[r²SCAN+rVV10] hydroxylated m-HfO2(-111) (2.3 terminal OH and 2.3 μ-OH per nm²), band of the O-H stretch of hydrogen-bonded OH bonded to two Hf (the highest in wavenumber of 3 such; one mode per cell) at the reacting site after the step O-H* + TaCl5 → O-TaCl4* + HCl, 1.3 nm² per periodic cell (remark: such values missed their lab check in r2SCAN+rVV10; the product may have lower forms): harm. freq. = 3390 1/cm, harmonic frequency ω of the deuterated analog (D for H) = 2470 1/cm
[r²SCAN+rVV10] α-cristobalite SiO2(101) surface with 4.9 single silanol groups per nm², gain peak (mostly the O-H stretch of OH bonded to Hf) in the infrared difference spectrum (after less before, reacting groups only, field normal to the surface, 20 cm-1 line width) of the step O-HfI3* + H2O → O-HfI2(OH)* + HI (earlier: HfI4 binds at O-H and loses I as HI), 1.6 nm² per periodic cell (remark: such values missed their lab check in r2SCAN+rVV10; the product may have lower forms): harm. freq. = 3807 1/cm
[rev-vdW-DF2] β-Si3N4(0001) with 6.0 F and 6.0 NH per nm², band of the N-H stretch of weakly hydrogen-bonded NH bonded to two Si (9 modes per cell), 1.5 nm² cell (remark: such values missed their lab check in r2SCAN+rVV10): harmonic vibrational frequency (intensity-weighted average) = 3428 1/cm
[r²SCAN] α-aluminum(III) oxide, Hf-O pair (Hf_Al–O_i), charge -1, C1 symmetry, local vibrational mode: the 3rd highest of 3 (remark: its lab check passed, but had no case like this; less sure, as it changed much in a smaller cell; may lie within the host's longitudinal optical band): harm. freq. = 897 1/cm, ¹⁸O-labelled mode wavenumber in the harmonic approximation (label replacing the ¹⁶O of the defect) = 889 1/cm